Simulation summary

Compound; Symmetry; Theory; Net moment [μB/atom]
FeLiS2; P-3m1; PBEsol; 0.24